DFT results

r2SCAN meta-GGA predicts that substitutional Cl on the Al sublattice at the Σ5 (310)/[001] STGB in θ-CuAl2 (solute on the Al site 1.3 Å away from the interface plane, boundary area of 0.91 nm² per solute atom) (remark: not checked against measurements; the solute relaxes over 1 Å off that site) has a segregation energy from substitutional solution in the CuAl2 bulk (negative when the solute is bound) of 0.02 eV.